Calculated properties

formula & space group & system & theory & result \\
\hline
ordered CoSe$_{0.375}$S$_{1.625}$ & Pm, No. 6 & - & DFT-r2SCAN & volume 15.0 Å³/atom \\
Bi2Ti4O11 & C2/c & neutral O vacancy & DFT-r2SCAN & change of the net moment by a vacancy 0.00 μB \\
Sc$_5$O$_2$N$_3$ & C2/m, No. 12 & (10$\bar{3}$)-oriented surface & DFT-r2SCAN & work function 1.50 eV \\
K$_2$NaAlAs$_2$ (potassium sodium aluminum arsenide) & Ibam, No. 72 & - & r2SCAN+rVV10 & formation energy -0.73 eV/atom \\
intermetallic Au$_2$CuAl & Pmm2, No. 25 & (001)-oriented surface & DFT-PBEsol & surface energy 1.09 J/m2 \\
CaCoSi$_2$ (calcium cobalt silicide) & R$\bar{3}$m, No. 166 & - & DFT-r2SCAN & density 3.76 g/cm³; energy above competing phases 54 meV/atom; cohesive energy 4.53 eV/atom; states at Fermi level 0.48 per eV per atom \\
CrLiGeO$_4$ & P4$_1$22, No. 91 & neutral O vacancy (V$_{\mathrm{O}}$), O-rich & r2SCAN+U & formation energy 4.33 eV \\
In$_8$As$_6$Te$_3$ & Cm, No. 8 & - & DFT-HSE06 & theoretical least direct gap 0.62 eV; theoretical band gap with spin-orbit coupling 0.48 eV \\
CdAl2O4 & Pnma & - & DFT-HSE06 & theoretical band gap 4.44 eV \\
Hg$_2$Mg$_2$Ag$_3$Tl$_5$Na$_2$S$_{14}$ & C222, No. 21 & - & DFT-r2SCAN & energy above competing phases 32 meV/atom \\
CuAlP4 & P21/c & - & DFT-r2SCAN & bulk modulus 88 GPa \\
ZnBeScAlO5 & Pbam & - & DFT-r2SCAN & magnetic moment 0.00 μB/atom \\